Calculated properties

hafnium platinum sulfide (Hf$_3$PtS$_8$), neutral S vacancy (site 2 of 4) in a sheet, simulation box of 36 atoms by LDA → electron affinity χ 5.11 eV
CaMgAl4 (space group F-43m) by LDA → formation energy -0.18 eV per atom
Al2C (space group P63/mmc), Hg substituting for Al, 1 in 36 by HSE06 → substitution energy E$_{sub}$ 2.64 eV
LiNbO3-type ZnGeO$_3$ (space group R3c), Sn at the Ge position, site fraction 1/8 by PBEsol → theoretical maximum gap around the Fermi energy 1.560 eV, theoretical highest occupied to lowest unoccupied eigenvalue gap 1.560 eV